| formula | case | theory | Q_Bader(adsorbate), net [e] | adsorption-induced change in vacuum level, ΔE_vac [eV] |
|---|---|---|---|---|
| Cr(CO)6 adsorbed at the bare (-111) face of monoclinic ZrO2 | undissociated, 0.75 molecules/nm² | r²SCAN+rVV10 | -0.21 | 0.55 |